At the r²SCAN+rVV10 level, Tl2GeTe5 in I4/mcm, tetragonal (no spin) shows a bulk modulus of 26 GPa. Measurements on Cr2O3 (R-3c) find a band gap of 3.3 eV (mostly optical). According to r²SCAN+rVV10, chromium oxide (Cr2O3) in R-3c, rhombohedral has a computed band gap of 2.58 eV.